DFT results

Formula & Symmetry & Case & Theory & Remark & Result \\
\hline
α-tantalum hemicarbide & P-3m1, #164 & applied [11-20]–[1-100] shear of +1.2% & DFT-PBEsol & - & wavenumber of the lowest-lying optical phonon at the Brillouin zone centre (negative if imaginary) 126.7 cm⁻¹ \\
Pd1 Sn2 & Pnnm, #58 & - & DFT-r2SCAN & - & density ρ 8.408 g/cm^3; average nearest-neighbour interatomic distance 2.710 angstrom; lattice parameter along the a axis 6.436 angstrom; b 6.519 angstrom; lattice parameter c 3.237 angstrom; average distance from the Sn site to its 4 nearest neighbors 2.767 angstrom \\
Ga6PAs5 & C222 & - & DFT-PBEsol & - & calculated smallest direct gap 0.633 eV \\
Mg1 N1 Y3 & Pm-3m, #221 & - & DFT-HSE06 & - & incompressibility 76 GPa \\
Ag1 Bi1 O1 Se1 & P4/nmm, #129 & under biaxial strain of +3% in the (110) plane & DFT-HSE06 & without LO-TO splitting & highest-frequency Γ mode without LO–TO splitting 410 cm⁻¹ \\
Ag1 Au1 Cu1 Pd1 & I-4m2, #119 & - & PET-OMat-S (machine-learned potential) & - & average volume per atom 16 Å3/atom \\
silver tetracyanoborate & P-43m, #215 & - & DFT-PBEsol & - & wavenumber of the lowest-lying optical phonon at the Brillouin zone centre (negative if imaginary) 54.88 cm⁻¹; one-third of the trace of the high-frequency dielectric tensor 2.631; long-wavelength index of refraction (isotropic average) 1.622; birefringence Δn (n_e − n_o) 0.000 \\
molybdenum triselenide & Im-3, #204 & - & PET-OMAD-S (machine-learned potential) & - & average volume per atom 21 Å3/atom \\